DFT results

1. IrGe2 (Pnnm): r²SCAN bulk modulus K 152 GPa
2. SrGaAlS4 (P4/nbm): r²SCAN bulk modulus K 39 GPa
3. Ca2LaInTe4 (P2/m): r²SCAN+rVV10 bulk modulus K 39 GPa
4. SnBS3 (P21/c): r²SCAN+rVV10 bulk modulus K 23 GPa
5. Y2RuSi (Amm2): r²SCAN bulk modulus K 88 GPa
6. HfPdAl (P-62m): r²SCAN bulk modulus K 155 GPa
7. Ti4AgIn (Cmmm): r²SCAN bulk modulus K 109 GPa
8. CsTh2(PO4)3 (C2/c): r²SCAN bulk modulus K 98 GPa
9. K2AgSbS4 (Pnn2): r²SCAN+rVV10 bulk modulus K 26 GPa
10. Sr2CaInN (P4/mmm): r²SCAN+rVV10 bulk modulus K 46 GPa
11. Sc2PdSi2 (C2/m): r²SCAN bulk modulus K 123 GPa
12. Ba2PtGa3 (Pmm2): r²SCAN bulk modulus K 48 GPa
13. GeOSe (C2): r²SCAN+rVV10 bulk modulus K 20 GPa
14. La5Bi3 (P63/mcm): r²SCAN+rVV10 bulk modulus K 54 GPa
15. Zr5TaC6 (C2/m): r²SCAN bulk modulus K 248 GPa
16. CePaN2Te (I4mm): r²SCAN bulk modulus K 83 GPa